Computed values

When neutral fluorine at an interstitial site in rhombohedral Sn₄S₇Se (space group R3m) (relative to the pure elements, supercell of 24 atoms) is calculated with r2SCAN+rVV10 (remark: doubtful: it includes the strain energy of another functional's geometry), the formation energy is -1.27 eV.
When a thin film exposing the (112̄0) face of lithium (about 8 Å thick, with yttrium in place of the outermost lithium) is calculated with PBEsol, the electronic density of states near the Fermi level (within about 0.2 eV) is 1.456 states/eV per atom.
When the (001) surface plane of orthorhombic Sr₂PdO₃ (space group Immm) (12.7-Å-thick slab) is calculated with r2SCAN, the surface formation energy is 0.73 J m⁻².
When orthorhombic InGa₃Sb₄ (space group Pmm2) is calculated with r2SCAN, the formation enthalpy is -0.22 eV per atom.